DFT results

Crystal, Space group, Method, Result
Y8InSb3Te4, #166, r2SCAN+rVV10, absorption of a small sphere in water (400 to 700 nm) 13 μm²/μm³; absorption of a small sphere in water (700 to 1350 nm) 11 μm²/μm³
CuMg2Ta2O8, #15, DFT-r2SCAN, theoretical least direct gap 0.94 eV; theoretical band gap with spin-orbit coupling 0.93 eV
BaAu4Zn6, P-6m2, DFT-r2SCAN, formation energy -0.4 eV per atom
Rh5ZnB2, #71, DFT-r2SCAN, states at the Fermi level per eV per atom of its element (Rh 4d) 0.93; states at the Fermi level per eV per atom of its element (Zn 3d) 0.017; states at the Fermi level per eV per atom of its element (B 2p) 0.14